Simulation summary

## ScPS2Se2 (space group No. 5)
DD-RSH-CAM results
theoretical energy gap: 2.3 eV

## cubic perovskite MgTiO3
PBEsol results
theoretical energy gap: 1.7 eV
measured: MgTiO3 (geikielite, R-3): band gap 3.7 eV

## Lu2O2Te (space group P-3m1), +1% biaxial strain in the (10-10) plane
r2SCAN results
theoretical energy gap: 0.5 eV

## TaCoGe (space group No. 186)
PBEsol+DMFT results
theoretical energy gap: 0.0 eV

## CuGa3Bi2Se2 (space group P-4m2)
PBEsol+D3(BJ) results
theoretical energy gap: 0.0 eV

## Cu3WAs2 (space group P-4m2), on the lattice of CrCu3As2
PBEsol results
theoretical energy gap: 0.0 eV

## Ir3In2Al (space group No. 123), +1.2% (001) biaxial strain
HSE06 results
theoretical energy gap: 0.0 eV

## AuAsO4 (space group No. 82)
LDA results
theoretical energy gap: 2.0 eV